near-interfacial V_O defect with one N atom added, a-SiO2 on a-InGaZnO4, depth in a-InGaZnO4 = 3.1 Å, relative to interface 2 by r2SCAN meta-GGA (remark: one site in one model; a metastable level in HSE06; the glass itself may hold the carrier; the same calculation in HSE06 missed its lab check) => Fermi level above the amorphous InGaZnO4 VBM at which charge states +2 and +1 have equal formation energy 0.52 eV, Fermi level above the amorphous InGaZnO4 VBM at which charge states +1 and 0 have equal formation energy 0.67 eV, Fermi level above the amorphous InGaZnO4 VBM at which charge states 0 and -1 have equal formation energy 1.05 eV